LiTlP₂S₆ in P312 was studied in HSE06, where its calculated minimum direct energy gap equals 1.59 eV. Within HSE06, KScSeS in P3m1 is found to have a calculated minimum direct energy gap of 2.98 eV. Sr₃AlP₃ in Cmce was studied in HSE06, where its calculated minimum direct energy gap equals 1.81 eV. Within HSE06, CaY₂Te₄ in Fd3̄m is found to have a calculated minimum direct energy gap of 2.35 eV. Within HSE06, Li2Cu2SiS4 in Pnma is found to have a calculated minimum direct energy gap of 3.60 eV. Within PBE0, InAlSb₂O₈ in C2/c is found to have a calculated minimum direct energy gap of 4.40 eV and a calculated density of 6.52 g/cm³. Within HSE06, Na₂CoIrS₄ in R3̄m is found to have a calculated minimum direct energy gap of 1.69 eV. Within r²SCAN, Na₂CaGeO₄ in P4̄2₁c (NSP calculation) is found to have a calculated minimum direct energy gap of 4.24 eV.